First-principles data

A (0001)-oriented surface of trigonal MnNi2Sn2 (No. 164) was studied in r²SCAN, where its work function equals 4.42 eV.
Within r²SCAN, a (111)-oriented surface of monoclinic Hf2Sn (No. 12) is found to have a work function of 3.89 eV.
Within r²SCAN+rVV10, the (10-15) surface of K2Br (P63/mmc) is found to have a work function of 2.20 eV.
A (100)-oriented surface of cubic Ni20Ga3B6 (No. 225) (no spin) was studied in r²SCAN, where its work function equals 4.75 eV.
Within r²SCAN, a (100)-oriented surface of tetragonal Ba2ScGaSnO3 (No. 129) is found to have a work function of 2.57 eV.
Within r²SCAN, the (10-14) surface of Sc4SeS2 (R-3m) is found to have a work function of 2.67 eV.
A (110)-oriented surface of tetragonal KNi2P4 (No. 139) (no spin) was studied in PBEsol, where its work function equals 3.42 eV.
Within r²SCAN+rVV10, the (010) surface of NbNiSe2 (Pmna) (no spin) is found to have a work function of 4.97 eV.
Within r²SCAN, a (100)-oriented surface of cubic PdAs2 (palladium diarsenide) (No. 205) is found to have a work function of 5.06 eV.
The (0001) surface of HfW7N12 (P-31m) was studied in r²SCAN, where its work function equals 2.56 eV.
A (151)-oriented surface of orthorhombic Ba2InN (No. 63) was studied in r²SCAN+rVV10, where its work function equals 1.84 eV.
A (11-22)-oriented surface of hexagonal La3Y2Ge3 (No. 193) was studied in r²SCAN, where its work function equals 3.12 eV.